Simulation summary

Q: What does r²SCAN give for ReAlSi [Ibam]?
A: The conduction-band effective mass is 0.54 mₑ.

Task: estimate the PBEsol, Reuss's bound at 300 K result for RbCuTe [P63/mmc].
Answer: Reuss lower bound on the bulk modulus at T = 300 K from GGA-PBEsol 27 GPa